PBEsol at r2SCAN's lattice predicts that Si on Hf's site next to a vacancy of O in monoclinic HfO2 (P21/c) (charge -1, at a 3-fold site of O, C1 symmetry) has a mean Si–O distance (defect Si to 2 O neighbours) of 1.737 Å.